Within HSE06+D3, K2Mg(CO3)2 [R-3m] is found to have a magnetic moment of 0.00 μ_B/atom.
Within r2SCAN+rVV10, tetragonal Cs4IBr3 [P4/mmm] is found to have a magnetic moment of 0.00 μ_B/atom.
Within DFT-r2SCAN, orthorhombic KCaBi2O6 [Pmc2_1] is found to have a magnetic moment of 0.00 μ_B/atom.
Ba2HfTiO6 [Fm-3m] was studied in DFT-r2SCAN, where its magnetic moment equals 0.00 μ_B/atom.
cubic thallium fluoride [P2_13] was studied in r2SCAN+rVV10, where its magnetic moment equals 0.00 μ_B/atom.
hexagonal Sc3OsPt2Sn3 [P-62m] was studied in DFT-r2SCAN (remark: the magnetic order is undecided), where its magnetic moment equals 0.05 μ_B/atom.
Within DFT-r2SCAN, Pb4SF6 [P-43m] is found to have a magnetic moment of 0.00 μ_B/atom.
3C-silicon carbide was studied in DFT-PBEsol, where its magnetic moment equals 0.00 μ_B/atom.
Within DFT-r2SCAN, rhombohedral ScRh4Tl4 [R-3m] is found to have a magnetic moment of 0.00 μ_B/atom.
orthorhombic BaSr2PdO5 [Immm] was studied in DFT-r2SCAN, where its magnetic moment equals 0.00 μ_B/atom.
Within DFT-r2SCAN, AcPdBi2 [P4/nmm] is found to have a magnetic moment of 0.00 μ_B/atom.
tetragonal WAs [P4/nmm] was studied in DFT-PBE, where its magnetic moment equals 0.00 μ_B/atom.
Within DFT-r2SCAN, CsCl-type ScCu is found to have a magnetic moment of 0.00 μ_B/atom.
monoclinic praseodymium pentaphosphide [P2_1/m] was studied in DFT-r2SCAN (remark: 4f moments left out), where its magnetic moment equals 0.00 μ_B/atom.
orthorhombic CuRhSnS4 [Imma] was studied in DFT-r2SCAN, where its magnetic moment equals 0.00 μ_B/atom.
tetragonal LuZrTe [P4/nmm] was studied in r2SCAN+rVV10, where its magnetic moment equals 0.00 μ_B/atom.
Within DFT-HSE06, InGaS3 [Cmc21] is found to have a magnetic moment of 0.00 μ_B/atom.
trigonal Hf2Tl2B [P-3m1] was studied in DFT-r2SCAN, where its magnetic moment equals 0.00 μ_B/atom.
tetragonal AgMg2InTe4 [I-42m] was studied in DFT-r2SCAN, where its magnetic moment equals 0.00 μ_B/atom.
hexagonal Y2Al5C5 [P-6m2] was studied in DFT-PBEsol, where its magnetic moment equals 0.00 μ_B/atom.
Ba7Ag4Ge6 [Cmmm] was studied in DFT-PBE, where its magnetic moment equals 0.00 μ_B/atom.
orthorhombic Ba2ScInO5 [Pmc2_1] was studied in DFT-r2SCAN, where its magnetic moment equals 0.00 μ_B/atom.
Within DFT-r2SCAN, rhombohedral YInO2 [R-3m] is found to have a magnetic moment of 0.00 μ_B/atom.
Within r2SCAN+rVV10, hexagonal CsTa3SnSb4 [P6/mmm] is found to have a magnetic moment of 0.00 μ_B/atom.